| Formula | Space group | Method | Mean linear thermal expansion coefficient at 300 K from r2SCAN [10⁻⁶/K] | r2SCAN average linear TEC in the range 300–1000 K [10⁻⁶/K] | r2SCAN Grüneisen parameter γ at 300 K | r2SCAN thermal pressure coefficient at 300 K [MPa/K] |
|---|---|---|---|---|---|---|
| Ta4Ru2C | Fd-3m | r2SCAN, quasi-harmonic to first order | 5.5 | 5.9 | 1.74 | 4.41 |